{"formula": "WCo₅PtAl", "sg": "#38", "xc": "r²SCAN", "lattice constant a [Å]": 4.148, "b lattice parameter [Å]": 5.441, "c [Å]": 8.639, "volumetric mass density [g/cm3]": 11.93, "mean nearest-neighbor separation [Å]": 2.478, "average distance d_avg from W to the 12 nearest atoms [Å]": 2.600}
{"formula": "La₂Cu₆P₃", "sg": "#157", "case": "neutral Cu vacancy (V_Cu) (10-fold site), 33-atom simulation cell", "xc": "PBEsol", "near-Fermi-level density of states (DOS, window half-width ≈ 0.4 eV) [states/eV per atom]": 0.392}
{"formula": "La2IrNi4Sb3", "sg": "P-4m2", "xc": "r²SCAN+rVV10", "near-Fermi-level density of states (DOS, window half-width ≈ 0.4 eV) [states/eV per atom]": 0.861}
{"formula": "Mg4SnSiO8", "sg": "P3m1", "case": "neutral Li interstitial, 42-atom cell", "xc": "r²SCAN", "max. displacement of host atoms [Å]": 0.211}
{"formula": "Au6In2Sn", "sg": "C2/m", "xc": "HSE06", "computed bandgap [eV]": 0.00}
{"formula": "Fr₃OI(101̄0)", "sg": "#194", "case": "7.0 Å slab", "xc": "r²SCAN", "surface energy per unit area [J/m²]": 0.09}
{"formula": "CsAuNH3", "sg": "C2/c", "case": "K substituting for Cs, 1 in 8", "xc": "r²SCAN", "lattice constant a [Å]": 7.588, "b lattice parameter [Å]": 6.956, "c [Å]": 16.48, "avg. dopant–NN distance (14 neighbors) [Å]": 3.296, "ΔV_atom/V_atom [%]": -2.007}
{"formula": "Ga2AlBP4", "sg": "P3m1", "case": "neutral Ga vacancy (site 1 of 2), 32-atom cell, from the pure elements", "xc": "r²SCAN", "remark": "doubtful", "formation enthalpy [eV]": 3.93}